At the r²SCAN level, TiPd2CuAu [P21/m] shows a states at the Fermi level per eV per atom of its element (Ti 3d) of 1.37, a states at the Fermi level per eV per atom of its element (Pd 4d) of 0.24, a states at the Fermi level per eV per atom of its element (Cu 3d) of 0.10 and a states at the Fermi level per eV per atom of its element (Au 5d) of 0.092. According to r²SCAN, Sc$_{6}$Pd$_{5}$Ge [P2/m] has an electrons per atom (filled shells, Ge 4p) of 3.4 and a band centre from the Fermi level (filled shells, Ge 4p) of -2.80 eV. According to r²SCAN+rVV10, KBr$_{7}$ [Cmcm] has a field gradient Vzz (K) of -0.28 ×10²¹ V/m², a field gradient's asymmetry (K) of 0.17, a quadrupole coupling size (K) of 0.406 MHz and a highest NQR line (K) of 0.204 MHz. According to r²SCAN, Ba$_{5}$MgIn$_{4}$ [P4/mmm] has a formation energy of -0.43 eV/atom. At the r²SCAN level, Ta2NiAs [Amm2] shows a quadrupole coupling size (As) of 26.7 MHz and a highest NQR line (As) of 14.3 MHz. At the r²SCAN+rVV10 level, C12H9ClN4O6 [P21] shows an electron density of states mass of 7.9 m_e, an effective density of conduction states at 300 K of 5.6e+20 per cm³, a distance to the next conduction band of 0.00 eV, a hole mass of 18 m_e, a hole density of states mass of 9.1 m_e and an effective density of valence states at 300 K of 6.9e+20 per cm³. According to r²SCAN, BaPt$_{2}$Au [R-3m] has a volume of 25.4 Å³/atom. At the r²SCAN level, WMnRh$_{6}$ [P4/mmm] shows an electrons per atom (filled shells, W 5d) of 4.7, a band centre from the Fermi level (filled shells, W 5d) of -3.45 eV, an electrons per atom (filled shells, Mn 3d) of 5.5, a band centre from the Fermi level (filled shells, Mn 3d) of -2.83 eV, an electrons per atom (filled shells, Rh 4d) of 8.2 and a band centre from the Fermi level (filled shells, Rh 4d) of -2.98 eV. According to r²SCAN, Sr2AgIn3Ga4 [P-4m2] has an interband ε2 (0.5 eV) of 50, an interband ε2 (0.75 eV) of 27, an interband ε2 (1 eV) of 23, an interband ε2 (1.25 eV) of 23, an interband ε2 (1.5 eV) of 28 and an interband ε2 (2 eV) of 23. At the r²SCAN+U level, Ruddlesden–Popper SrTb$_{2}$Fe$_{2}$O$_{7}$ shows a largest spin moment within a sphere without 4f moments of 3.87 μB, a mean spin splitting in the top 1 eV of filled states of 0.005 eV, a mean spin splitting in the bottom 1 eV of empty states of 0.002 eV and a best other order less best altermagnet of 0.0 meV per magnetic atom. According to r²SCAN, Ca$_{7}$H$_{12}$At$_{2}$ [P-6] has a formation energy of -0.74 eV/atom. According to HSE06, RbAgCeBr$_{6}$ [P-31c] has a calculated least direct gap of 1.86 eV and a calculated band gap with spin-orbit coupling of 1.76 eV.